Calculated properties

Task: estimate the PET-OMAD-S (machine-learned potential) result for CGePbSn (space group #9) (at 5 GPa) (remark: without LO-TO splitting).
Answer: maximum zone-center phonon frequency (no LO-TO splitting) 589 cm⁻¹

Task: estimate the r2SCAN+D3(BJ) result for CdMg5Sn2Zn4 (space group #139) (+1.6% biaxial strain parallel to (001)).
Answer: DOS near E_F (about ±0.4 eV) 0.322 states/eV per atom, strain energy per atom 1.637 meV atom⁻¹ and mean in-plane normal stress in the tension-positive convention 1.326 GPa

Q: What does PET-OMat-S+D3(BJ) (machine-learned potential) give for Ga2In2SSe3 (space group #6)?
A: The cell volume per atom is 26.0 Å^3/atom.

Q: What does DFT (PBEsol) give for BeHg6S2Se5 (space group #160)?
A: The elastic modulus C44 is 14.52 GPa, the ν (Hill average) is 0.377, the polycrystalline longitudinal sound velocity is 3.146 km s⁻¹, the polycrystalline transverse sound velocity is 1.400 km s⁻¹ and the θ_D from the mean sound velocity is 158.7 K.